Simulation summary

one Sn atom on free-standing monolayer 1H-MoSe2 with O in place of one Se of the upper face, where it lands from above / r2SCAN+rVV10 / Bader charge of Sn 0.55 e / Hirshfeld moment of Sn 1.00 μB / net spin moment 2 μB / shortest Sn-O distance 2.19 Å